{"formula": "GeSi8C", "sg": "R3m", "xc": "TPSS", "density of states within about 0.4 eV of the Fermi level [states/eV per atom]": 0.072}
{"formula": "SrZr2Pt2", "sg": "I4/mmm", "case": "neutral Sr vacancy (V_Sr), 25-site supercell", "xc": "OFR2", "density of states within about 0.4 eV of the Fermi level [states/eV per atom]": 0.616}
{"formula": "Y2Cu3Si", "sg": "Fmmm", "xc": "hybrid DFT (HSE06)", "density of states within about 0.4 eV of the Fermi level [states/eV per atom]": 0.473}
{"formula": "ordered Ga0.6Al0.4P(100) slab", "sg": "Imm2", "case": "3.9 Å thick", "xc": "DFT-PBEsol", "electron affinity [eV]": 3.81}
{"formula": "BaCaFe2O6", "sg": "P4/mmm", "case": "Cd substituting for Ca, 1 in 4", "xc": "hybrid DFT (HSE06)", "density of states within about 0.4 eV of the Fermi level [states/eV per atom]": 0.092, "spin polarisation near the Fermi level [%]": 97.89, "net spin moment of the cell [μB]": 32, "largest spin moment on one atom [μB]": 3.598}
{"formula": "Ca3Pt2Ga9", "sg": "C2/m", "case": "neutral Ca vacancy (V_Ca) (12-fold site), 28 atoms per supercell, pure elements as reference", "xc": "DFT-PBEsol", "formation energy [eV]": 2.34}
{"formula": "Co3Ni2Si5(110) slab", "sg": "P4/mmm", "case": "7.9 Å thick", "xc": "DFT-PBEsol", "surface energy [J/m²]": 0.98}
{"formula": "ordered In0.75Ga0.125Al0.125N", "sg": "Cm", "case": "neutral N vacancy (V_N) (site 4 of 8), 32-site supercell", "xc": "DFT (r2SCAN)", "remark": "doubtful", "net spin moment of the cell [μB]": 0.338, "largest spin moment on one atom [μB]": 0.021}